DFT results

thermal atomic layer deposition of Mo on Mo(110) from MoF6 and H2O, with MoF6 dosed first, doses: 10 Pa for 2 s then 100 Pa for 10 s, with 5 s purges; a mean-field microkinetic model on r2SCAN+rVV10//rev-vdW-DF2 (worse than guessing on published processes) (remark: this model missed its lab check; saturation is unsure, as dense layers rebuild the surface; no growth of Mo, with solid MoO2 favoured; that may be false, as this functional puts deposition too far uphill); net number of Mo atoms deposited per unit area per cycle at 200 °C 0.00 atoms/nm²; net number of Mo atoms deposited per unit area per cycle at 300 °C 0.00 atoms/nm²; net number of Mo atoms deposited per unit area per cycle at 400 °C 0.00 atoms/nm²